BaZnS₂ in C2/c; HSE06; theoretical electronic band gap 3.38 eV
NiTi₇V₇O₂₄(PO₄) in P1; r2SCAN+U; shear elastic modulus 49 GPa; modulus of elasticity in tension 131 GPa
Al₂CS in Pna2₁, (320) surface plane; r2SCAN (remark: may be polar); surface formation energy 1.50 J m-2
Cs2Li2Cu2Te3 in I-4m2; HSE06+D3; mean atomic volume 26.1 Å³ per atom
Y₅ZrN₆ in P6₃/mmc, (112̄2) surface plane; r2SCAN; work function 2.87 eV
Ti₁₄Nb₅O₄N₁₇ in P1̄, (122̄) surface plane; r2SCAN; work function 2.87 eV
Ta2NiS6 in C2/m; r2SCAN+rVV10; formation energy per atom -0.98 eV/atom
KSc₂Ta₂N₅ in R3̄m, (0001) surface plane; r2SCAN+rVV10; work function 2.70 eV
YMg₂B₂N₄Br in P3̄m1; r2SCAN; net magnetization 0.00 μB per atom
Sr₂YS₃ in P6₃/mmc; r2SCAN+rVV10; surface energy for the energetically favored orientation and termination 0.75 J m-2; work function of the most stable termination of the lowest-energy surface 2.52 eV
Hf₃ZrC₃N in Pm3̄m; r2SCAN; mean atomic volume 12.4 Å³ per atom
Ti₂FePd in Fm3̄m, (111) surface plane; r2SCAN; surface formation energy 2.01 J m-2
BiSbSe₂S₂ in Cmc2₁; r2SCAN+rVV10; sliding barrier ΔE_slide 2.12 meV/Å^2; interlayer sliding barrier (at the harder gap if there are two) 2.12 meV/Å^2
K₂Sn₂O₃ in C2/m; r2SCAN; formation energy per atom -1.59 eV/atom
TiGe in Pnma; r2SCAN; shear elastic modulus 78 GPa; modulus of elasticity in tension 197 GPa
Ni₄Cu₂₀Be₂₂PbSn in P4mm; r2SCAN; formation energy per atom -0.14 eV/atom
TmAgSe₂ in P2₁2₁2₁; r2SCAN; mean atomic volume 24.1 Å³ per atom
B20 PtGa, Va_Ga⁰; PBEsol; change in total cell magnetization due to one vacancy 0.00 μ_B
AlNbMoO6 in Cmmm, (201) surface; r2SCAN+rVV10 (remark: may be polar); surface formation energy 1.57 J m-2
GaAlO₃ in R32, (0001) surface plane; HSE06, as a correction to r2SCAN (remark: from the mean of two faces 0.3 eV apart); depth of the HSE06 conduction band minimum below the vacuum level 1.45 eV; HSE06 ionisation potential (IP) 7.51 eV
GaS in R3m; r2SCAN; shear elastic modulus 17 GPa; modulus of elasticity in tension 42 GPa
CmHf₁₆V(CN₂)₉N₁₈ in P3; HSE06; theoretical electronic band gap 2.66 eV
Hf₄In₃C₂ in P3m1; r2SCAN; ρ_calc 10.73 g/cm³; signed distance to the hull of all other phases (positive above) 85 meV atom⁻¹; energy of cohesion 5.96 eV/atom; DOS at the Fermi level 0.42 per eV per atom
CsPt4Ge3 in Cmcm, (010) surface; r2SCAN; surface formation energy 0.31 J m-2